Q: What does DFT-PBE give for MoSi7C8 (R3m, No. 160)?
A: The electronic DOS in a window of about ±0.4 eV centered on the Fermi energy is 0.144 states/eV per atom.

Task: estimate the DFT-r2SCAN result for Ta3VO8 (P2/m) (-1% biaxial strain in the (001) plane).
Answer: electronic DOS in a window of about ±0.4 eV centered on the Fermi energy 0.323 states/eV per atom, DOS spin polarization near E_F 38.56 %, maximum local spin moment 2.255 μB and average of the two in-plane principal stresses (tension taken as positive) -2.134 GPa

Task: estimate the DFT-PBE result for Nb3MoO8 (C222) (+1.5% uniaxial strain along [001], other dimensions held).
Answer: electronic DOS in a window of about ±0.4 eV centered on the Fermi energy 0.165 states/eV per atom

Q: What does DFT-PBEsol give for ordered Mg0.5Cd0.5C6 (P6/mmm, No. 191) (external pressure of 10 GPa) (remark: doubtful)?
A: The electronic DOS in a window of about ±0.4 eV centered on the Fermi energy is 0.153 states/eV per atom.

Task: estimate the DFT-PBEsol result for RuCoSn8 (I-4c2, No. 120).
Answer: electronic DOS in a window of about ±0.4 eV centered on the Fermi energy 0.410 states/eV per atom

Q: What does WC give for Co3NiSi8 (R-3m, No. 166) (-3% [1-100] uniaxial strain)?
A: The electronic DOS in a window of about ±0.4 eV centered on the Fermi energy is 0.274 states/eV per atom.

Task: estimate the DFT-PBE result for Ta2Nb2TiWN6 (P-6, No. 174).
Answer: electronic DOS in a window of about ±0.4 eV centered on the Fermi energy 0.141 states/eV per atom

Task: estimate the DFT-PBEsol result for RuCu4Al10 (R-3m, No. 166) (+1.6% isotropic strain within the (0001) plane).
Answer: electronic DOS in a window of about ±0.4 eV centered on the Fermi energy 0.344 states/eV per atom, strain energy per atom 4.587 meV/atom and average of the two in-plane principal stresses (tension taken as positive) 2.961 GPa

Task: estimate the DFT (LDA) result for RuCo3NiSi10 (Cm, No. 8) (external pressure of 4 GPa) (remark: doubtful: the cells may differ in a second way, such as a distortion that only some of them made, so their differences needn't come from the stated change).
Answer: electronic DOS in a window of about ±0.4 eV centered on the Fermi energy 0.289 states/eV per atom

Task: estimate the DFT-PBEsol result for MnCoNi2 (Pmmm) (+0.5% uniaxial strain along [100]).
Answer: electronic DOS in a window of about ±0.4 eV centered on the Fermi energy 1.270 states/eV per atom, maximum local spin moment 2.755 μB, strain energy per atom 0.223 meV/atom and uniaxial stress (tension positive) 1.424 GPa

Task: estimate the GFN1-xTB (tight binding) result for Si7C6Ge (R3m).
Answer: electronic DOS in a window of about ±0.4 eV centered on the Fermi energy 0.177 states/eV per atom

Task: estimate the rev-vdW-DF2 result for W3SnS6Se2 (Pm) (+3% biaxial strain in the (001) plane, other dimensions held).
Answer: electronic DOS in a window of about ±0.4 eV centered on the Fermi energy 0.185 states/eV per atom

Q: What does r²SCAN+rVV10 give for FeB4 (Pnnm)?
A: The electronic DOS in a window of about ±0.4 eV centered on the Fermi energy is 0.337 states/eV per atom.

Task: estimate the PBE+SOC result for ordered Ba0.5Sr0.5Pt5 (P6/mmm, No. 191) (+2% isotropic strain within the (0001) plane).
Answer: electronic DOS in a window of about ±0.4 eV centered on the Fermi energy 0.823 states/eV per atom

Q: What does DFT (LDA) give for ordered Ta0.5Nb0.5WO4 (Cmmm, No. 65)?
A: The electronic DOS in a window of about ±0.4 eV centered on the Fermi energy is 0.370 states/eV per atom.

Task: estimate the DFT-PBEsol result for MnRu2Al (I4/mmm, No. 139).
Answer: electronic DOS in a window of about ±0.4 eV centered on the Fermi energy 0.452 states/eV per atom and maximum local spin moment 2.414 μB